Simulation summary

Calculations on a 3-atom Mo cluster on TiN(111), with a full layer of O in the places of the next N, and H on one O in three (lowest-energy isomer identified, without surface reaction) with RPBE (remark: the same calculation in r2SCAN+rVV10 missed its lab check; rests on an intact structure that is metastable against reacting with the surface; an idealized termination; the flat form isn't level) yield a binding energy per atom relative to isolated adatoms (positive = bound) of 1.35 eV, an energy to remove one atom from the cluster as an isolated adatom of 1.95 eV, an energy per metal atom referenced to the bulk phase of the metal of 3.15 eV and a mean adsorption energy per atom relative to free atoms (positive = exothermic) of 2.50 eV.
Calculations on Bi 2-atom cluster on dimerized Si(100)-(2×1) carrying a single H on every dimer atom (lowest-energy isomer identified, without surface reaction) with r²SCAN+rVV10 (remark: this method missed its lab check; rests on an intact structure that is metastable against reacting with the surface) yield a binding energy per atom relative to isolated adatoms (positive = bound) of 1.01 eV and an energy to remove one atom from the cluster as an isolated adatom of 2.03 eV.
With DFT (PBEsol), we obtain for a cluster of 6 Pt atoms on a MoS2 monolayer (lowest-energy isomer identified, without surface reaction) (remark: the same calculation in r2SCAN+rVV10 missed its lab check) a binding energy per atom relative to isolated adatoms (positive = bound) of 0.89 eV, an energy to remove one atom from the cluster as an isolated adatom of 1.43 eV, an energy per metal atom referenced to the bulk phase of the metal of 1.92 eV, a fragmentation energy, N → 4 + 2 atoms, both fragments adsorbed of 2.18 eV and a fragmentation energy, N → 3 + 3 atoms, both fragments adsorbed of 3.04 eV.
With rev-vdW-DF2, we obtain for a 6-atom Sn cluster on α-cristobalite SiO2(101) with 4.9 F per nm² (lowest form found, unreacted with the surface) (remark: the same calculation in r2SCAN+rVV10 missed its lab check) a binding energy per atom relative to isolated adatoms (positive = bound) of 2.47 eV, an energy to remove one atom from the cluster as an isolated adatom of 3.34 eV, a fragmentation energy, N → 4 + 2 atoms, both fragments adsorbed of 3.91 eV and a fragmentation energy, N → 3 + 3 atoms, both fragments adsorbed of 4.40 eV.